Task: estimate the r²SCAN + a Boltzmann size-effect model result for D019 Ir3Mo (orientation-averaged, single crystal, diffuse surface scattering (p = 0)) (remark: not checked against measurements; its bulk resistivity comes from a calculation that missed its lab check).
Answer: thin-film resistivity at 295 K (5 nm thick) 24.3 μΩ cm, thin-film resistivity at 295 K (10 nm thick) 19.5 μΩ cm, thin-film resistivity at 295 K (20 nm thick) 17.0 μΩ cm and thin-film resistivity at 295 K (50 nm thick) 15.6 μΩ cm